Computed values

Formula & Symmetry & System & Functional & Remark & Result \\
\hline
ZrTi3Nb3 & - & (001) film, about 15 Å thick (on the ordered crystal's own axes), with Sc for the outermost Zr & DFT (PBEsol) & - & average distance from each atom to its closest neighbor 2.712 Å; height difference Δz between the highest and lowest atoms 13.95 Å; nearest-neighbour separation between a substitutional atom and the host film 2.903 Å \\
Al3Fe2Si & Fd-3m, No. 227 & silicon-site nickel (Ni(Si)), substitution level 1/4 & optPBE-vdW & - & mean density of states in a window of roughly ±0.4 eV centred on E_F 0.719 states/eV per atom \\
TlHCl2 & P2_1/m, No. 11 & isolated sheet, 1L & DFT (PBEsol) & doubtful: it includes the strain energy of another functional's geometry & formation enthalpy -0.77 eV/atom \\
AlGaZn3N4 & Cc, No. 9 & neutral vacancy on the nitrogen sublattice (V(N)) (site 1 of 4), pure-element reservoirs, 36-atom supercell & r2SCAN meta-GGA & - & formation enthalpy 2.72 eV \\